Simulation summary

With LDA+U, we obtain for MgMoO4 (C2/c) (remark: doubtful: it includes the strain energy of another functional's geometry) a ΔE relative to Cmcm of -18.67 meV/atom.
Calculations on Si₂Zr (I4/mmm, No. 139) with LDA (VWN) (remark: doubtful: it includes the strain energy of another functional's geometry) yield a ΔE relative to Cmcm of 281.3 meV/atom.